First-principles data

Crystal; Symmetry; Theory; Volume [Å³/atom]
hexagonal ZnZr6Sn; P-6m2; MS-B86bl; 21.5
KAgPbF6; P312; r²SCAN+SOC; 18.8